First-principles data

LAK on r2SCAN geometries predicts that the O atom (of those within 4 Å) whose 1s level changes most at interstitial H (charge -1) in amorphous In-Zn oxide (In:Zn = 2:1) (remark: such values missed their lab check; a learned potential made the glass; some sites may ionize in a larger cell; some sites aren't minima in HSE06; some sites include a lasting rearrangement of the glass; most sites probably have a lower form) has a size of the quadrupole coupling C_Q of ¹⁷O (mean over 33 sites) of 3.19 MHz, a size of the quadrupole coupling C_Q of ¹⁷O (lowest of 33 sites) of 1.03 MHz, a size of the quadrupole coupling C_Q of ¹⁷O (highest of 33 sites) of 5.18 MHz, a scatter (1σ) of the size of the quadrupole coupling C_Q of ¹⁷O (over 33 sites) of 1.12 MHz, a size of the quadrupole coupling C_Q of ¹⁷O (mean over the 4 sites where it's bonded to 2 In and 1 Zn) of 4.38 MHz and a size of the quadrupole coupling C_Q of ¹⁷O (mean over the 4 sites where it's bonded to 2 In and 2 Zn) of 3.15 MHz.